Relaxed structures from a DFT study of the reaction Be (adatom) + Al (top layer) → Be (top layer) + Al (adatom) (incorporation of an adatom) on clean AlAs(110)

They can include metastable forms, forms that only their symmetry keeps from distorting, and reference structures, such as a clean host or a free molecule. Many lattices were held, and may come from another functional. Learned potentials proposed many of the starting structures, and made any amorphous part.

A slab (30 Al, 30 As, 1 Be and 12 H atoms), relaxed in r2SCAN+rVV10 with the first 24 atoms held:
73
Lattice="12.0183 0 0 0 11.331 0 0 0 22.5" pbc="T T F"
H 0 0.912 6
H 4.006 0.912 6
H 8.012 0.912 6
H 2.003 3.366 6.041
H 6.009 3.366 6.041
H 10.015 3.366 6.041
H 0 6.578 6
H 4.006 6.578 6
H 8.012 6.578 6
H 2.003 9.031 6.041
H 6.009 9.031 6.041
H 10.015 9.031 6.041
Al 0 0 7.29
Al 4.006 0 7.29
Al 8.012 0 7.29
As 2.003 4.249 7.29
As 6.009 4.249 7.29
As 10.015 4.249 7.29
Al 0 5.665 7.29
Al 4.006 5.665 7.29
Al 8.012 5.665 7.29
As 2.003 9.915 7.29
As 6.009 9.915 7.29
As 10.015 9.915 7.29
Al 2.002 2.749 9.247
Al 6.011 2.75 9.247
As 4.006 1.336 9.313
As 8.018 1.337 9.326
As 12.012 1.337 9.325
Al 10.015 2.762 9.269
As 4.006 7.027 9.302
As 8.019 7.013 9.321
As 12.011 7.013 9.321
Al 1.997 8.426 9.267
Al 6.015 8.426 9.267
Al 10.015 8.432 9.272
As 2.011 4.201 11.228
As 6 4.202 11.228
Al 4.004 11.178 11.241
As 10.016 4.164 11.304
Al 8.014 5.598 11.306
Al 12.016 5.599 11.306
Al 4.005 5.653 11.305
As 1.982 9.795 11.312
As 6.026 9.795 11.313
As 10.013 9.783 11.336
Al 8.015 11.234 11.299
Al 12.012 11.234 11.299
As 4.004 1.312 13.194
Al 2.042 2.78 13.218
Al 5.966 2.78 13.218
As 0.021 1.368 13.29
As 7.987 1.368 13.29
Al 10.013 2.746 13.341
As 4.004 7.033 13.329
As 0.037 6.979 13.364
As 7.972 6.979 13.363
Al 10.014 8.39 13.428
Al 2.04 8.475 13.436
Al 5.969 8.475 13.437
Be 4.002 5.335 14.66
Al 8.016 5.085 14.88
Al 12.006 5.085 14.88
Al 0.019 10.844 14.855
Al 7.991 10.844 14.856
Al 4.004 11.158 15.216
As 2.231 4.145 15.293
As 5.773 4.145 15.291
As 10.011 3.886 15.55
As 2.019 9.739 15.541
As 5.989 9.741 15.54
As 10.014 9.698 15.5
Al 4.003 2.357 15.939

A slab (30 Al, 30 As, 1 Be and 12 H atoms), relaxed in r2SCAN+rVV10 with the first 24 atoms held:
73
Lattice="12.0183 0 0 0 11.331 0 0 0 22.5" pbc="T T F"
H 0 0.912 6
H 4.006 0.912 6
H 8.012 0.912 6
H 2.003 3.366 6.041
H 6.009 3.366 6.041
H 10.015 3.366 6.041
H 0 6.578 6
H 4.006 6.578 6
H 8.012 6.578 6
H 2.003 9.031 6.041
H 6.009 9.031 6.041
H 10.015 9.031 6.041
Al 0 0 7.29
Al 4.006 0 7.29
Al 8.012 0 7.29
As 2.003 4.249 7.29
As 6.009 4.249 7.29
As 10.015 4.249 7.29
Al 0 5.665 7.29
Al 4.006 5.665 7.29
Al 8.012 5.665 7.29
As 2.003 9.915 7.29
As 6.009 9.915 7.29
As 10.015 9.915 7.29
Al 6.004 2.75 9.249
As 0.01 1.339 9.324
As 3.997 1.339 9.323
As 8.009 1.336 9.313
Al 10.018 2.747 9.251
Al 2.004 2.768 9.269
As 0.007 7.012 9.321
As 3.997 7.002 9.329
As 8.012 7.038 9.292
Al 2.008 8.43 9.272
Al 5.988 8.425 9.265
Al 10.029 8.429 9.267
As 6.003 4.203 11.234
As 10.018 4.194 11.246
Al 8.001 11.178 11.241
As 2.008 4.163 11.299
Al 0.016 5.601 11.307
Al 3.992 5.622 11.346
Al 8.012 5.62 11.254
As 2.008 9.768 11.343
As 5.977 9.794 11.308
As 10.042 9.818 11.3
Al 0.028 11.24 11.3
Al 3.99 11.234 11.293
As 8.003 1.32 13.188
Al 9.998 2.742 13.224
Al 6.021 2.773 13.219
As 8.011 7.142 13.21
As 0.013 1.371 13.29
As 4.014 1.36 13.283
Al 2.024 2.797 13.377
As 11.986 6.985 13.362
Al 2.046 8.355 13.436
Al 5.946 8.468 13.43
Al 10.03 8.524 13.426
As 4.039 6.888 13.452
Al 8 5.312 14.703
Be 3.906 5.146 14.826
Al 0.135 5.092 14.877
Al 4.013 10.847 14.859
Al 12.017 10.852 14.857
Al 7.999 11.146 15.188
As 6.038 4.089 15.342
As 9.915 4.021 15.384
As 2.148 3.984 15.513
As 2.003 9.686 15.504
As 6.017 9.733 15.531
As 10.001 9.757 15.54
Al 7.861 2.342 15.93

A slab (30 Al, 30 As, 1 Be and 12 H atoms), relaxed in r2SCAN+rVV10 with the first 24 atoms held:
73
Lattice="12.0183 0 0 0 11.331 0 0 0 22.5" pbc="T T F"
H 0 0.912 6
H 4.006 0.912 6
H 8.012 0.912 6
H 2.003 3.366 6.041
H 6.009 3.366 6.041
H 10.015 3.366 6.041
H 0 6.578 6
H 4.006 6.578 6
H 8.012 6.578 6
H 2.003 9.031 6.041
H 6.009 9.031 6.041
H 10.015 9.031 6.041
Al 0 0 7.29
Al 4.006 0 7.29
Al 8.012 0 7.29
As 2.003 4.249 7.29
As 6.009 4.249 7.29
As 10.015 4.249 7.29
Al 0 5.665 7.29
Al 4.006 5.665 7.29
Al 8.012 5.665 7.29
As 2.003 9.915 7.29
As 6.009 9.915 7.29
As 10.015 9.915 7.29
Al 6.002 2.735 9.246
Al 6.022 8.377 9.193
As -0.001 1.329 9.327
As 3.982 1.359 9.31
As 8.029 1.352 9.323
Al 1.987 2.766 9.262
Al 10.027 2.765 9.272
As 0.01 7.001 9.33
As 3.997 7.008 9.321
As 8.028 6.982 9.336
Al 2.006 8.436 9.275
Al 10.02 8.415 9.266
As 6.004 9.973 11.054
Al 3.995 0.024 11.342
As 1.996 4.096 11.323
As 5.974 4.143 11.251
As 10.028 4.099 11.34
Al 0.003 5.541 11.289
Al 3.978 5.521 11.254
Al 8.006 5.485 11.298
As 2.042 9.833 11.322
As 10.03 9.809 11.307
Al 0.021 11.243 11.318
Al 8.064 11.286 11.329
Al 5.993 8.561 12.947
As 7.97 7.026 13.229
As 0.049 1.336 13.32
As 0.006 6.98 13.277
As 4.022 6.979 13.255
As 8.01 1.272 13.42
As 4.191 1.415 13.409
Al 6.249 3.054 13.444
Al 1.999 8.435 13.382
Al 10.041 8.432 13.388
Al 10.025 2.75 13.474
Al 2.08 2.768 13.455
Al 8.069 4.764 14.445
Be 3.898 5.214 14.745
Al 8.127 10.56 14.705
Al 0.056 5.111 14.834
Al 3.95 10.733 14.758
Al 0.023 10.787 14.82
Al 5.984 6.808 14.931
As 5.998 9.406 15.302
As 2.139 4.124 15.455
As 2.004 9.598 15.546
As 10.074 4.024 15.587
As 10.105 9.547 15.576
As 5.814 4.524 15.715

A slab (30 Al, 30 As, 1 Be and 12 H atoms), relaxed in r2SCAN+rVV10 with the first 24 atoms held:
73
Lattice="12.0183 0 0 0 11.331 0 0 0 22.5" pbc="T T F"
H 0 0.912 6
H 4.006 0.912 6
H 8.012 0.912 6
H 2.003 3.366 6.041
H 6.009 3.366 6.041
H 10.015 3.366 6.041
H 0 6.578 6
H 4.006 6.578 6
H 8.012 6.578 6
H 2.003 9.031 6.041
H 6.009 9.031 6.041
H 10.015 9.031 6.041
Al 0 0 7.29
Al 4.006 0 7.29
Al 8.012 0 7.29
As 2.003 4.249 7.29
As 6.009 4.249 7.29
As 10.015 4.249 7.29
Al 0 5.665 7.29
Al 4.006 5.665 7.29
Al 8.012 5.665 7.29
As 2.003 9.915 7.29
As 6.009 9.915 7.29
As 10.015 9.915 7.29
Al 5.999 8.41 9.248
Al 10.019 8.413 9.249
As 0.01 1.344 9.32
As 4 1.343 9.319
As 8.01 1.367 9.294
Al 2.006 2.77 9.272
Al 5.995 2.766 9.267
Al 10.028 2.761 9.267
As 0.008 7.006 9.324
As 3.998 6.996 9.333
As 8.012 7.005 9.316
Al 2.008 8.425 9.267
Al 8.006 5.518 11.246
As 10.016 9.863 11.244
As 2.011 4.117 11.325
As 5.98 4.147 11.295
As 10.043 4.149 11.298
Al 0.027 5.574 11.3
Al 3.991 5.593 11.341
As 2.009 9.809 11.314
As 6.007 9.843 11.254
Al 0.023 11.26 11.302
Al 3.997 11.256 11.299
Al 8.004 11.281 11.257
As 7.997 1.484 13.202
As 8.015 6.978 13.218
Al 5.98 8.359 13.216
Al 10.005 8.403 13.212
As 4.038 1.327 13.335
As 12.01 1.334 13.341
As 12.015 7.01 13.309
Al 2.045 8.363 13.347
Al 10.034 2.844 13.42
As 4.016 6.925 13.401
Al 2.024 2.79 13.462
Al 5.978 2.896 13.453
Al 8.009 10.996 14.698
Be 4.017 5.194 14.821
Al 0.07 10.786 14.85
Al 0.068 5.135 14.876
Al 3.936 10.793 14.855
Al 7.956 5.335 15.134
As 6.109 9.687 15.373
As 9.91 9.687 15.379
As 2.15 4.122 15.463
As 10.024 4.059 15.531
As 5.871 4.154 15.497
As 2.004 9.549 15.555
Al 7.983 7.875 15.976

A slab (30 Al, 30 As, 1 Be and 12 H atoms), relaxed in r2SCAN+rVV10 with the first 24 atoms held:
73
Lattice="12.0183 0 0 0 11.331 0 0 0 22.5" pbc="T T F"
H 0 0.912 6
H 4.006 0.912 6
H 8.012 0.912 6
H 2.003 3.366 6.041
H 6.009 3.366 6.041
H 10.015 3.366 6.041
H 0 6.578 6
H 4.006 6.578 6
H 8.012 6.578 6
H 2.003 9.031 6.041
H 6.009 9.031 6.041
H 10.015 9.031 6.041
Al 0 0 7.29
Al 4.006 0 7.29
Al 8.012 0 7.29
As 2.003 4.249 7.29
As 6.009 4.249 7.29
As 10.015 4.249 7.29
Al 0 5.665 7.29
Al 4.006 5.665 7.29
Al 8.012 5.665 7.29
As 2.003 9.915 7.29
As 6.009 9.915 7.29
As 10.015 9.915 7.29
As 8.014 1.345 9.318
As 12.016 1.346 9.318
As 4.006 1.36 9.3
Al 1.997 2.763 9.265
Al 6.015 2.764 9.265
Al 10.015 2.762 9.268
As 4.006 6.999 9.329
As 8.017 7.008 9.32
As 12.012 7.008 9.32
Al 2.004 8.414 9.253
Al 6.008 8.415 9.253
Al 10.015 8.428 9.267
As 1.987 4.142 11.296
As 6.022 4.142 11.296
As 10.013 4.126 11.317
Al 4.004 5.538 11.29
Al 8.018 5.573 11.29
Al 12.009 5.572 11.29
As 2.006 9.84 11.261
As 6.003 9.84 11.262
As 10.014 9.833 11.298
Al 0 11.262 11.299
Al 4.005 11.274 11.268
Al 8.01 11.262 11.3
As 4.004 1.427 13.243
As 0.03 1.342 13.33
As 7.977 1.344 13.331
As 4.003 6.936 13.315
As 8.01 7.016 13.289
As 12.015 7.015 13.287
Al 2.028 8.39 13.252
Al 5.979 8.39 13.254
Al 10.013 8.421 13.341
Al 10.013 2.753 13.413
Al 2.004 2.86 13.437
Al 6.003 2.861 13.437
Al 4.002 10.923 14.75
Al 7.956 5.151 14.85
Al 8.043 10.792 14.84
Al 11.98 10.79 14.839
Al 0.048 5.151 14.85
Be 4.001 5.271 14.885
As 2.066 9.65 15.414
As 5.938 9.651 15.417
As 10.011 4.032 15.495
As 2.128 4.16 15.477
As 5.875 4.163 15.476
As 10.011 9.59 15.531
Al 4.005 7.62 16.111
